Calculated properties

Compound; Symmetry; System; Functional; Remark; Result; experiment
TiSi₄C₅; No. 44; -; DFT-PBEsol; doubtful; hole mass (harmonic mean over directions) 0.897 m_e; -
ZnGa₂Se₄; No. 82; constrained to the CdGa₂Se₄ lattice; PBE+U; -; hole mass (harmonic mean over directions) 0.356 m_e; -
cubic perovskite KNbO₃; -; constrained to the RbNbO₃ lattice; vdW-DF-C09; doubtful; hole mass (harmonic mean over directions) 1.458 m_e; -
In₂GaPAs₂; No. 156; -; DFT-r2SCAN; -; hole mass (harmonic mean over directions) 0.094 m_e; -
SnSi₅Ge₆; No. 5; uniaxial [010] strain of +3%, laterally clamped; AM05; -; "hole mass (harmonic mean over directions) 0.091 m_e; energy relative to the unstrained cell 7.711 meV/atom; uniaxial stress, positive in tension 3.640 GPa"; -
MgBi2HfO6; R3; on the lattice of MgBi2TiO6; DFT (LDA); doubtful; hole mass (harmonic mean over directions) 1.469 m_e; -
Hf₂ZrGeO₈; No. 38; -; DFT-PBEsol; doubtful; hole mass (harmonic mean over directions) 1.646 m_e; -
PbCdBr₄; No. 10; -; GLLB-SC; -; hole mass (harmonic mean over directions) 1.242 m_e; -
RuFeTe₄; No. 10; -; TASK; -; hole mass (harmonic mean over directions) 0.402 m_e; -
beta-Y2Si2O7; C2/m; +3% biaxial strain in the (001) plane, other dimensions held; DFT-PBEsol; doubtful; hole mass (harmonic mean over directions) 2.107 m_e; -
Cd₂Zn₃S₅; No. 160; under biaxial strain of -3% in the (11-20) plane; DFT-PBEsol; -; "hole mass (harmonic mean over directions) 0.420 m_e; energy relative to the unstrained cell 13.68 meV/atom; mean in-plane stress, positive in tension -3.176 GPa"; -
InAlSb₂; No. 156; uniaxial [11-20] strain of +2%, laterally clamped; DFT-PBEsol; doubtful: the gap is so narrow that the bands may be inverted; hole mass (harmonic mean over directions) 0.061 m_e; -
SrHfO₃; No. 160; -; WC; doubtful; hole mass (harmonic mean over directions) 1.209 m_e; -
zincblende AlP; -; under biaxial strain of +1.6% in the (001) plane; PBEsol+D3(BJ); -; "hole mass (harmonic mean over directions) 0.368 m_e; energy relative to the unstrained cell 3.803 meV/atom; mean in-plane stress, positive in tension 1.910 GPa"; -
Pb₄Nb₂O₉; No. 164; -; DFT-PBEsol; -; hole mass (harmonic mean over directions) 1.506 m_e; -
In2GaAlO6; P-6m2; -; DFT-r2SCAN; -; hole mass (harmonic mean over directions) 1.998 m_e; -
Ruddlesden–Popper Ca₃Mn₂O₇; No. 36; uniaxial [001] strain of +3%, laterally clamped; DFT-r2SCAN; doubtful; hole mass (harmonic mean over directions) 3.603 m_e; -
Ga3AlN4; Pm; -; DFT-PBEsol; -; hole mass (harmonic mean over directions) 0.575 m_e; -
AgAsBr₄; No. 12; -; PBE+D3(BJ); doubtful; hole mass (harmonic mean over directions) 1.591 m_e; -
monoclinic ZrO₂; -; -; AM05; doubtful; hole mass (harmonic mean over directions) 2.696 m_e; -
wurtzite GaP; -; under biaxial strain of -0.5% in the (0001) plane; RPBE; -; hole mass (harmonic mean over directions) 0.249 m_e; unstrained GaP (sphalerite, F-43m): hole mass = 0.67 m_e
A-Gd₂O₃; -; uniaxial strain ∥ [11-20]: -2%; DFT-PBEsol; -; "hole mass (harmonic mean over directions) 1.022 m_e; largest spin moment on one atom 6.777 μB; energy relative to the unstrained cell 1.603 meV/atom; uniaxial stress, positive in tension -1.924 GPa"; -
α-LiFeO2-type LiInO₂; -; -; DFT-PBEsol; -; hole mass (harmonic mean over directions) 1.020 m_e; -
Sn₃PtSe₈; No. 12; under biaxial strain of -0.5% in the (001) plane; rev-vdW-DF2; -; "hole mass (harmonic mean over directions) 0.292 m_e; energy relative to the unstrained cell 0.334 meV/atom; mean in-plane stress, positive in tension -0.393 GPa"; -
HfZrO4; P21; -; GLLB-SC; doubtful; hole mass (harmonic mean over directions) 3.289 m_e; -
Ga₃AlP₄; No. 160; at 3 GPa; DFT-PBE; -; hole mass (harmonic mean over directions) 0.271 m_e; -
HgPNI₂; No. 38; -; rev-vdW-DF2; doubtful; hole mass (harmonic mean over directions) 0.734 m_e; -
CuTaS₃; No. 62; uniaxial strain ∥ [001]: -2.25%; GLLB-SC; doubtful; hole mass (harmonic mean over directions) 0.804 m_e; -
Hf₃SSe₅; No. 146; under biaxial strain of +1% in the (0001) plane, other dimensions fixed; rev-vdW-DF2; -; "hole mass (harmonic mean over directions) 0.520 m_e; energy relative to the unstrained cell 2.033 meV/atom; mean in-plane stress, positive in tension 1.394 GPa"; -
In₄GaAs₂P₃; No. 119; -; DFT-r2SCAN; -; hole mass (harmonic mean over directions) 0.124 m_e; -
GaY₂BN₄; No. 8; -; DFT-PBE; doubtful; hole mass (harmonic mean over directions) 1.474 m_e; -
Zn₂SSe; No. 156; under biaxial strain of -1.6% in the (0001) plane; LAK; -; hole mass (harmonic mean over directions) 0.448 m_e; -